Calculated properties

HSE06 run on orthorhombic Al3As3InP (Pmm2, orthorhombic), under uniaxial strain of -1% in the [010] direction finished: calculated direct band gap = 2.015 eV
r2SCANh run on Cs3VO4 (I-42m) finished: calculated direct band gap = 4.509 eV
HSE06+D3(BJ) run on Zr2TiSe4S2 (C2/m) finished: calculated direct band gap = 0.939 eV
HSE06 run on trigonal Cd5Hg3S8 (P3m1, trigonal) finished: calculated direct band gap = 1.249 eV
HSE06 run on tetragonal Al2S4Sr (I422, tetragonal) finished: calculated direct band gap = 5.018 eV
r2SCANh run on Cu2ZnIn2Se5 (Cm) finished: calculated direct band gap = 0.645 eV
HSE06 run on MgPb3Sn2Te6 (C2/m) finished: calculated direct band gap = 0.934 eV, m_h* (harmonic average over directions) = 0.130 m₀
GW (G0W0 from PBE) run on wurtzite CdSe finished: calculated direct band gap = 1.309 eV [measured: band gap 1.74 eV (hexagonal)]